Computed values

1. SiO2(101) (α-cristobalite, single SiOH: 4.9 nm⁻²), surface O atom (bonded to Si, and to Hf of the adsorbate; 0.2 Å above the adsorbate-free surface's top heavy atom) beside the adsorbed product of the step O-Hf(MeCp)2(OMe)* + H2S → O-Hf(MeCp)2(SH)* + MeOH (earlier: Hf(MeCp)2Me(OMe) binds at O-H and loses Me as CH4), adsorption density 0.61 nm⁻²: r²SCAN on r²SCAN+rVV10 geometries (remark: the product may have lower forms) initial-state Bader charge of O (no core hole) -1.46 e, final-state partial charge on O from Bader analysis, including the charge of the core hole -0.84 e
2. monoclinic HfO2 (P21/c), Zr on Hf's site next to interstitial O, charge -2: r2SCAN meta-GGA atoms-in-molecules (AIM) charge of one oxygen atom 3.5 Å from the defect's center -1.36 e, atoms-in-molecules (AIM) charge of one oxygen atom 3.6 Å from the defect's center -1.35 e